DFT results

When Cd4Be3Si3O12Te (space group #218) is calculated with DFT (r2SCAN), the formation energy per atom is -2.40 eV per atom. We ran r²SCANh on Cd2TeS (space group P3m1) and found that its formation energy per atom is -0.68 eV per atom. We ran r²SCANh on Zn2ScTi2TaO10 (space group #57) and found that its formation energy per atom is -2.96 eV per atom. We ran DFT (r2SCAN) on cobalt tantalum nitride (Co2TaN3) (space group #36) and found that its formation energy per atom is -0.40 eV per atom. We ran hybrid DFT (HSE06) on cesium niobium oxide (CsNb3O8) (space group #63) and found that its formation energy per atom is -2.72 eV per atom. We ran DFT (PBEsol) on niobium beryllium aluminum carbide (Nb14BeAl6C7) (space group #176) and found that its formation energy per atom is -0.53 eV per atom. We ran DFT (r2SCAN) on niobium molybdenum germanide (Nb4MoGe3) (space group #140) and found that its formation energy per atom is -0.49 eV per atom. When Sc4Ta2C5 (space group P-3m1) is calculated with DFT (r2SCAN), the formation energy per atom is -0.71 eV per atom. When strontium bismuth antimonide (Sr5Bi2Sb2) (space group #64) is calculated with r²SCAN+rVV10, the formation energy per atom is -1.17 eV per atom. We ran hybrid DFT (HSE06) on bismuth gold oxide (BiAuO3) (space group #57) and found that its formation energy per atom is -0.56 eV per atom. When intermetallic NiAu2Sn6 (space group #164) is calculated with DFT (r2SCAN), the formation energy per atom is -0.05 eV per atom. We ran DFT (r2SCAN) on Nd2HfBO2N3 (space group Pnma) and found that its formation energy per atom is -2.17 eV per atom. We ran r²SCAN+rVV10 on magnesium cadmium telluride (Mg2CdTe3) (space group #131) and found that its formation energy per atom is -0.71 eV per atom. We ran r²SCAN+rVV10 on BiSc2O3Cl3 (space group #157) and found that its formation energy per atom is -2.57 eV per atom. When lithium silver aluminum arsenide (Li2AgAlAs2) (space group #122) is calculated with r²SCAN+rVV10, the formation energy per atom is -0.58 eV per atom. When silver iron oxide (Ag2FeO4) (space group #227) is calculated with DFT (r2SCAN), the formation energy per atom is -0.63 eV per atom.